First-principles data

formula, space group, system, functional, remark, surface energy σ [J m⁻²]
Cu1 Fe1, "P4/mmm, No. 123", "(110) surface plane, 7.0 Å film", MACE-MPA-0 (machine-learned potential), -, 1.72
C1 Nb1 O1 V1, "R3m, No. 160", "(11-20) surface plane, 4.6 Å film", PBEsol, -, 2.68
Al1 Ge1 Na1, "P4/nmm, No. 129", "(100) surface plane, 6.3 Å film", PBE, -, 0.60
ordered Mg0.75Cd0.25O, "C2/m, No. 12", "(010) surface plane, 4.6 Å film", PBEsol, doubtful: it includes the strain energy of another functional's geometry, 2.23
WC-type niobium nitride, "P-6m2, No. 187", "(11-20) surface plane, 10.4 Å film", PBE, -, 2.85
karrooite (magnesium dititanate), "Cmcm, No. 63", "(001) surface plane, 15.0 Å film", PBEsol, -, 1.29
ordered Ga0.5Al0.5Sb, "Cm, No. 8", "(010) surface plane, 6.6 Å film", LDA, doubtful: it includes the strain energy of another functional's geometry, 0.72
ordered Ta0.5Nb0.5W, "C2/c, No. 15", "(001) surface plane, 9.2 Å film", PET-OMAD-S (machine-learned potential), -, 2.92